{"compound": "Pb2ZrNbO6", "space_group": "R3m", "method": "SevenNet-0 (machine-learned potential)", "lowest optical phonon at the zone centre (negative if imaginary) [cm⁻¹]": -49.83}
{"compound": "B₄PAs₂Sb", "space_group": "R3m", "method": "DFT (r2SCAN)", "computed smallest direct gap [eV]": 1.869}
{"compound": "Nb₂Ta₂Hf₄Si₃Ge", "space_group": "C2", "method": "hybrid DFT (HSE06)", "volume [Å³/atom]": 17.9}
{"compound": "ordered Sc₀.₇₅In₀.₂₅N", "space_group": "I4/mmm", "system": "uniaxial strain ∥ [001]: -1%", "method": "r²SCAN0", "computed smallest direct gap [eV]": 2.780}
{"compound": "ordered Mg₀.₇₅Hg₀.₂₅Se", "space_group": "Cmmm", "method": "DFT (PBEsol)", "formation energy [eV/atom]": -0.92}
{"compound": "GeP₂", "space_group": "Pa-3", "system": "pressure: 8 GPa", "method": "DFT (PBEsol)", "lowest optical phonon at the zone centre (negative if imaginary) [cm⁻¹]": 87.03}
{"compound": "Cs₂SICl₃Br₂", "space_group": "Fmm2", "method": "DFT (PBEsol)", "hole mass (harmonic mean over directions) [m_e]": 1.049, "shear modulus (Hill average) [GPa]": 6.40, "Young's modulus (Hill average) [GPa]": 16.14, "highest zone-centre vibration of the computed cell [cm⁻¹]": 320.6, "energy of mixing from Cs2SCl4Br2 and Cs2SI4Br2 in the I4/mmm structure [meV/atom]": 12.23, "Poisson's ratio (Hill average)": 0.262}
{"compound": "Ga₂Ag₂Ir₂TiHf", "space_group": "P-4m2", "method": "SG4", "density of states within about 0.2 eV of the Fermi level [states/eV per atom]": 0.679}